Task: estimate the HSE06 ΔSCF on r2SCAN+rVV10 geometries result for a C atom (bonded to O and 2 C, and to N of the surface; one of 2 alike) of intact adsorbed hexafluoroacetylacetone (enol) on bare β-Si3N4(0001) (coverage 0.67 per nm²) (remark: not checked against measurements; the surface is metastable, as it has a lower form; at best metastable, as a reacted form is lower).
Answer: core-level C 1s binding-energy shift (relative to C bonded to O and 2 C in gaseous Hhfac, a mean over 2 such atoms) -0.40 eV